Crystal & System & Method & Remark & Charge transition level (CTL) +2/+1 with the β-Ga$_2$O$_3$ VBM set to zero [eV] \\
\hline
an O vacancy with added H near the interface of amorphous SiO2 on β-Ga2O3(-201) & 1.0 Å into the β-Ga2O3 from interface 1 & TASK & one site in one model; a metastable level in HSE06; the passivant doesn't stay bonded at the defect; the defect moves or rebonds away from this site; its depth differs with its charge; the same calculation in HSE06 missed its lab check & 1.53 \\